the (0001) α-quartz SiO₂ surface [P3₂21] (7.3 Å film) was studied in PBEsol, where its electron affinity equals 4.92 eV. Experimentally, SiO2 (amorphous) has an electron affinity of 0.9 eV (300 K, approximate).
Within LDA, the (0001) Cs surface [P6₃/mmc] (13.2 Å film) is found to have a density of states within about 0.2 eV of the Fermi level of 1.058 states/eV per atom.
Within PBEsol, neutral antisite Ga on the P sublattice (GaP) (next to 2 Al and 2 Ga) in GaAl₅P₃Sb₃ [P1] (24-atom cell, from the pure elements) (remark: doubtful: it includes the strain energy of another functional's geometry) is found to have a defect formation energy of 1.65 eV.
Within PBEsol, a substitutional Zr impurity at the Ta site (ZrTa) in L12 TaCo₃ [Pm-3m] (1 in 8) is found to have a lattice constant a of 3.598 Å, a mean distance from the doped site to its 12 nearest neighbours of 2.580 Å and a change in volume per atom of 0.739 %.
Within PBE, the (10-10) surface of MnCoS2 [P-3m1] (11.3 Å film) (remark: doubtful) is found to have a work function of 4.90 eV.
The (110) surface of Pd2Ni3 [I4/mmm] (7.6 Å film) was studied in PBE, where its work function equals 4.96 eV.
A two-dimensional crystal of ZrTe₂ [P-3m1] (3 layers) was studied in PBE+D3(BJ), where its work function equals 4.89 eV.
the (0001) VAlO₃ surface [R-3] (4.5 Å film) was studied in PBEsol, where its calculated band gap equals 0.00 eV.
the (10-10) SnSi₃ surface [P-3m1] (3.5 Å film, hydrogen-capped) was studied in revTPSS (remark: doubtful: it includes the strain energy of another functional's geometry), where its surface energy relative to the bulk and H2 molecules equals 0.111 J/m².
Within PBE, a two-dimensional crystal of 1T-PtSSe (1 layer) (remark: doubtful) is found to have an electron affinity of 4.58 eV.
Within PBEsol, the (100) surface of Mn2Al5 [P4/mbm] (4.4 Å film) is found to have a calculated band gap of 0.00 eV.
Within PBE, a substitutional O impurity at the C site (OC) in Ta₃AlC₂ [P6₃/mmc] (1 in 16) is found to have a lattice constant a of 3.104 Å, a lattice constant c of 19.25 Å, a mean distance from the doped site to its 6 nearest neighbours of 2.287 Å and a change in volume per atom of 0.130 %.
A neutral N interstitial in FeCo2NiB4 [Amm2] (24-atom cell) was studied in PBEsol, where its density of states within about 0.4 eV of the Fermi level equals 0.481 states/eV per atom, its spin polarisation near the Fermi level equals -5.02 %, its net spin moment of the cell equals 1.305 μB and its largest spin moment on one atom equals 0.929 μB.
Within PBEsol, HfW₃O₈ [P1] (remark: doubtful: the cell and its end members may not have kept one structure) is found to have an energy of mixing from HfO2 and WO2 in the P21/c structure of 72.48 meV/atom.
Within HSEsol, pyrite FeS₂ is found to have a calculated band gap of 1.94 eV.
Within PBEsol, AgNiCuAl [P4mm] is found to have a volume of 13.0 Å³ per atom.